DFT results

bare Ru(0001), surface Ru atom (bonded to 9 Ru, and to Si of the adsorbate; level with the adsorbate-free surface's top heavy atom; one of 2 alike) beside intact adsorbed SiCl2, coverage 0.99 per nm² by r²SCAN+rVV10 (remark: at best metastable, as a reacted form is lower) -> shortest bond length Ru-Ru 2.60 Å, longest bond length Ru-Ru 2.82 Å, bond length Ru-Si (to the adsorbate) 2.34 Å